First-principles data

Ti2Co3Sn2 in R3m, Pd substituting for Co (site 3 of 3), 1 in 12 / DFT-PBEsol / density of states within about 0.4 eV of the Fermi level: 0.564 states/eV per atom / spin polarisation near the Fermi level: 36.49 % / net spin moment of the cell: 4.983 μB / largest spin moment on one atom: 0.867 μB